We ran DFT (r2SCAN) on a Ga atom (bonded to 4 O; 3.91 Å from the defect) at an O vacancy (charge +2; the missing O was bonded to 3 Ga; nearest metals Ga at 1.9 Å, Ga at 2.8 Å, Ga at 2.9 Å, Ga at 3.1 Å and Ga at 3.6 Å) in amorphous Ga-Zn-O with Ga:Zn = 5:1 (remark: such values missed their lab check; a learned potential made the glass; includes a lasting rearrangement of the glass) and found that its quadrupole coupling C_Q of ⁷¹Ga is 18.6 MHz and its field-gradient asymmetry η is 0.43.